[HSE06] MgCd4S5 in I-4m2, (100) surface, 8.2 Å film: calculated minimum direct energy gap = 2.853 eV
[HSE12] rhombohedral hafnium ditelluride in R-3m, no. 166, freestanding sheet, 2-layer slab (remark: doubtful): EA = 4.70 eV
[PBEsol] AuAgIn in P3m1, neutral Au vacancy (site 2 of 4), 48-atom cell, from the pure elements: energy of formation = 0.53 eV
[HSE06] monoclinic Hf2ZrNiPd3As4 in Cm, no. 8: calculated energy band gap = 0.60 eV
[PBEsol] tetragonal ordered In2.5Ga0.5S4 in I-4, no. 82, neutral missing S atom (next to 4 In), supercell of 28 atoms: average outward displacement of the defect's nearest neighbors = -0.388 Å, largest host-atom relaxation distance = 0.853 Å
[r2SCAN] rhombohedral Li2ReO3 in R-3c, no. 167, Nb-on-Re substitution, substitution level 1/8 (remark: doubtful): substitution energy E_sub = -4.32 eV
[LDA] trigonal TiV3In2C2 in P3m1, no. 156, neutral In-on-Ti antisite, 32 atoms per supercell, pure elements as reference (remark: doubtful: it includes the strain energy of another functional's geometry): energy of formation = 3.71 eV
[PET-OMAD-S (machine-learned potential)] orthorhombic Y5Ir2In4 in Pbam, no. 55, neutral In-on-Ir antisite, 44 atoms per supercell, pure elements as reference: energy of formation = 0.99 eV
[PBEsol] tetragonal indium nitride in P4_2/mnm, no. 136: B_0 = 125 GPa; vs experiment: InN (wurtzite, P63mc): bulk modulus = 125 GPa (X-ray diffraction)
[r2SCAN] tetragonal Co4Cu3NiP4 in I-42m, no. 121: density = 7.561 g cm⁻³, average nearest-neighbour interatomic distance = 2.186 Å, unit cell dimension a = 4.740 Å, c-axis lattice parameter = 11.90 Å, average bond length from Ni to its 8 closest atoms = 2.340 Å, average bond length from Cu to its 8 closest atoms = 2.373 Å
[HSE06] monoclinic Cd2P3I in C2/c, no. 15, Te-on-I substitution, substitution level 1/6 (remark: doubtful: it includes the strain energy of another functional's geometry): substitution energy E_sub = 1.55 eV
[PBEsol+D3(BJ)] chalcopyrite copper aluminum ditelluride, Li-on-Cu substitution, substitution level 1/8 (remark: doubtful: it includes the strain energy of another functional's geometry): substitution energy E_sub = -1.52 eV
[LDA] tetragonal MoCo3Ni4 in I4/mmm, no. 139: magnetization M = 0.57 Bohr magnetons per atom
[r2SCAN] tetragonal Y3Fe2B2N3 (100) surface in I4/mmm, no. 139, thickness t = 6.8 Å: magnetization M = 0.35 Bohr magnetons per atom
[HSE06] trigonal Hf10Ga6N (10-11) surface in P-31m, no. 162, thickness t = 8.7 Å: electron work function = 3.56 eV
[MACE-MPA-0+D3(BJ) (machine-learned potential)] Mg3Al2SiO8 in Cm: G_VRH = 59.80 GPa, Young's modulus (Voigt–Reuss–Hill average) = 159.6 GPa, highest phonon frequency at q = 0 for the cell used in the calculation = 982.8 1/cm, Voigt-Reuss-Hill Poisson ratio ν_VRH = 0.335, aggregate compressional wave velocity V_P = 8.492 km s⁻¹, v_t (polycrystal) = 4.235 km s⁻¹